compound; space group; case; method; remark; result; lab value
ZnSnSSe; R-3m; -; GGA-PBEsol; -; "elastic tensor component C33 101.3 GPa; elastic tensor component C44 28.86 GPa; νH 0.360; longitudinal wave speed cL in a polycrystal 4.121 km s⁻¹; polycrystalline transverse sound velocity 1.927 km s⁻¹; Debye temperature (elastic) 234.8 K"; -
VFeCoZn; F-43m; -; SevenNet-l3i5 (machine-learned potential); without LO-TO splitting; top zone-centre optical mode 253 cm-1; -
tungstenite (tungsten disulfide); P63/mmc; under 2 GPa pressure; r2SCAN+D3(BJ); -; calculated bandgap energy 0.98 eV; WS2 (P63/mmc) at ambient pressure: band gap = 1.35 eV (indirect, bulk)
Sr2RhGa; R3m; -; GGA-PBEsol; -; "DOS within ~0.2 eV of EF 0.748 states/eV per atom; polycrystalline shear modulus in the Voigt-Reuss-Hill approximation 8.46 GPa; Hill-averaged Young's modulus 23.02 GPa; elastic tensor component C11 62.46 GPa; elastic tensor component C12 41.31 GPa; elastic tensor component C13 11.66 GPa"; -
NbCr7; I4/mmm; -; PET-OMat-S (machine-learned potential); -; "polycrystalline shear modulus in the Voigt-Reuss-Hill approximation 93.33 GPa; Hill-averaged Young's modulus 243.4 GPa; elastic tensor component C11 322.4 GPa; elastic tensor component C12 181.4 GPa; elastic tensor component C13 119.8 GPa; elastic tensor component C33 378.1 GPa"; -
Ga3AlP2As2; Fmm2; -; TM; -; V/N 21.3 A^3/atom; -
zinc-blende SiGe; F-43m; +2% (110) biaxial strain; SOGGA11-X; -; calculated bandgap energy 2.59 eV; Si0.5Ge0.5 (alloy, amorphous): optical gap = 1.45 eV (film, hydrogenated a-Si,Ge:H, about 50 at.% Ge, glow discharge, Tauc plot)
InAlSb2; P3m1; -2.25% (0001) biaxial strain; evGW0@r2SCAN; -; calculated minimum direct band gap 1.256 eV; -